{"compound": "isolated Ti adatom on Cu(111) under 3% biaxial compressive strain", "method": "transition-state theory on PBEsol with r²SCAN+rVV10's prefactor", "remark": "not checked against measurements; only a scale, as the barrier is under 3 kT", "Γ_hop per path in the easiest direction at 25 °C [s⁻¹]": 1.4e+12, "Γ_hop per path in the easiest direction at 100 °C [s⁻¹]": 1.5e+12, "Γ_hop per path in the easiest direction at 250 °C [s⁻¹]": 1.5e+12, "Γ_hop per path in the easiest direction at 400 °C [s⁻¹]": 1.6e+12}
{"compound": "the gas-phase reaction ZrCl3(OSiH3) → ZrCl2(OSiH3) + Cl", "method": "a collision-limit estimate on ωB97M-V//PBE0-D3(BJ)", "remark": "not checked against measurements", "log10 k_∞ (s⁻¹), upper bound, 200 °C": -35.8, "log10 k_∞ (s⁻¹), upper bound, 300 °C": -26.5, "log10 k_∞ (s⁻¹), upper bound, 400 °C": -20.0}
{"compound": "monoclinic HfO2(-111), initially bare, with O replaced by S at 3.1 per nm²", "system": "recoil ejection of HfS from the surface, collective outward-normal kick to HfS including bridging ligands, 4 Hf-O, 1 Hf-S and 1 S-Hf surface bonds, Hf 1.48 Å below the highest atom, 1.31 nm² cell, 0 K", "method": "PBEsol on r²SCAN geometries", "remark": "not checked against measurements", "unrelaxed removal energy of neutral HfS (all atoms fixed) [eV]": 17.24}
{"compound": "a-SiO2 at a surface coverage of 4.1 OH/nm²", "system": "reaction O-Si(NCO)3* + H2O → O-Si(NCO)2(OH)* + HNCO (co-reactant's ligand exchange; following O-H* + Si(NCO)4 → O-Si(NCO)3* + HNCO; the grafted Si is bonded to one O of the surface), calculated in a cell of 1.45 square nanometers", "method": "r²SCAN+rVV10", "remark": "one patch of a glass that a learned potential made", "d_Si–O (newly formed bond, final state) [Å]": 1.62, "d_H–O (newly formed bond, final state) [Å]": 0.97}